Simulation summary

We ran r²SCAN on CoMnLa2Si6 (Amm2) (-2.25% isotropic strain within the (001) plane) and found that its longest distance from Si to its first shell of neighbours is 2.298 Å and its strain normal to the (001) plane is 1.577 %.
When MgZnO2 (P4/nmm) is calculated with PBEsol (remark: without LO-TO splitting), the highest zone-center phonon frequency is 566 cm⁻¹.